{"compound": "solid W(C11H19N2)2(NtBu)2 (C11H19N2 has SMILES CC(C)(C)c1cc(C(C)(C)C)[n-]n1)", "system": "molecular crystal, space group P21/c, Z = 4 in the primitive cell", "method": "PBE0-D4//rev-vdW-DF2", "remark": "the same calculation in rev-vdW-DF2 missed its lab check on differences between like compounds", "static sublimation energy (no vibrations) [kJ/mol]": 125.4, "sublimation enthalpy at 298 K (estimated as the static energy minus 2RT) [kJ/mol]": 120.5, "D4 dispersion part of the static sublimation energy [kJ/mol]": 154.5}
{"compound": "imidazole adsorbed on Ru(0001), with a quarter layer of O in hcp hollows (2×2)", "system": "non-dissociative adsorption, θ = 0.99 nm⁻²", "method": "vdW-DF2", "remark": "not checked against measurements", "adsorption energy (negative if bound) [eV]": -1.29}
{"compound": "gas-phase dissociative electron attachment e⁻ + GaMe(hfac) → GaMe + hfac⁻", "system": "hfac: hexafluoroacetylacetonato", "method": "ωB97M-V//ωB97X-D3(BJ)", "remark": "not checked against measurements", "thermochemical threshold energy at 0 K [eV]": -0.76}
{"compound": "an isolated pair of neutral Na and Cr atoms", "system": "lowest electronic state found, spin-unrestricted", "method": "scalar-relativistic r2SCAN", "net number of unpaired spins (1.6 Å apart)": 5, "net number of unpaired spins (1.8 Å apart)": 5, "net number of unpaired spins (2 Å apart)": 5}